{"compound": "B2 PdAl", "system": "[110]–[001] shear strain: +3.38%", "method": "AM05", "calculated band gap [eV]": 0.00}
{"compound": "SrHfPt₂", "space_group": "Cmmm", "method": "r²SCAN+rVV10", "density of states within about 0.4 eV of the Fermi level [states/eV per atom]": 0.519}
{"compound": "CoPt₃Si₈", "space_group": "Pm3̄m", "method": "PET-OMat-S (machine-learned potential)", "transverse speed of sound in a polycrystal [km/s]": 1.857, "elastic Debye temperature [K]": 252.2}
{"compound": "Na₂BeGeSe₃S", "space_group": "P1", "system": "biaxial ε_∥ = -1.5%, (001) plane", "method": "r²SCAN", "remark": "without LO-TO splitting", "top optical phonon [cm-1]": 532}